First-principles data

SiO2(101) (α-cristobalite, 4.9 single silanols/nm²), band of the umbrella of CH3 bonded to N (2 modes per cell) at the reacting site after the step O-HfCl3* + Me2NNH2 → O-HfCl2(NHNMe2)* + HCl (earlier: HfCl4 binds at O-H and loses Cl as HCl), 1.6 nm² surface cell / PBEsol (remark: not checked against measurements; the product may have lower forms) / absolute IR intensity A per cell (E-field perpendicular to the surface): 2.9 km/mol